DFT results

With PBEsol+SOC, we obtain for Sr2Mn2OSe2F2 (space group I4/mmm, no. 139) (at 12 GPa) (remark: doubtful) a density of states within about 0.2 eV of the Fermi level of 0.455 states/eV per atom.

Calculations on Y2SnN (space group R-3m) with DFT (PBEsol) yield a density of states within about 0.2 eV of the Fermi level of 0.276 states/eV per atom, a mean Fermi velocity of 6.226 10⁵ m/s, a shear modulus (Hill average) of 60.34 GPa, a Young's modulus (Hill average) of 150.7 GPa, an elastic constant C11 of 184.9 GPa and an elastic constant C12 of 49.97 GPa.

Calculations on Hf8TeSeS2 (space group Imm2) with DFT (PBEsol) yield a formation energy of -0.87 eV/atom.

Calculations on CaMg5N4 (space group C2, no. 5) with HLE16 (remark: doubtful) yield a hole mass (harmonic mean over directions) of 0.653 m_e.

With r2SCAN+D3(BJ), we obtain for Sb4Se4I3Cl (space group Cm, no. 8) a formation energy of -0.48 eV/atom.

With SevenNet-0 (machine-learned potential), we obtain for Sc6Al2NO (space group Fm-3m, no. 225) a shear modulus (Hill average) of 49.42 GPa, a Young's modulus (Hill average) of 125.2 GPa, an elastic constant C11 of 173.1 GPa, an elastic constant C12 of 47.65 GPa, an elastic constant C44 of 42.13 GPa and a Poisson's ratio (Hill average) of 0.267.

With HISS+SOC, we obtain for Tl2SnMg2Te4 (space group C2/m, no. 12) a volume of 33.6 Å³/atom.

Calculations on TaMoPt2 (space group Cmmm, no. 65) with DFT (PBEsol) yield a lowest optical phonon at the zone centre (negative if imaginary) of 89.26 cm⁻¹, an electron-phonon coupling constant λ of 0.503 and an electrons' mean free path at 300 K of 5.726 nm.